compound; symmetry; functional; V/N [Å^3/atom]
Cs2RbCrH6; No. 225; r²SCAN; 19
SrLaON; No. 123; r²SCAN; 18
MgNi4Sn; No. 216; r²SCAN; 13
Ag3Zn2F8; No. 12; r²SCAN; 14